Calculated properties

Task: estimate the rev-vdW-DF2 result for Al3Fe2RhHf3 (P-62m).
Answer: DOS within ~0.2 eV of E_F 0.785 states/eV per atom

Task: estimate the MACE-MPA-0 (machine-learned potential) result for Ni5ZrSc4 (P4/mmm).
Answer: C44 38.92 GPa, Poisson's ratio (Hill) 0.326, longitudinal sound velocity v_l (polycrystalline) 5.342 km/s, S-wave velocity of the polycrystalline material 2.715 km/s and Debye temperature Θ_D from the average sound velocity 357.9 K

Q: What does HSE06+D3(BJ) give for C4H12Br6O4Ta2 (P-1) (pressurized to 0.5 GPa) (remark: doubtful)?
A: The CBM effective mass is 7.12 mₑ.

Task: estimate the r2SCAN+D3(BJ) result for InSbTe3 (Cmm2).
Answer: DOS within ~0.4 eV of E_F 0.314 states/eV per atom and total energy with respect to the Cmc21-ordered phase 29.98 meV atom⁻¹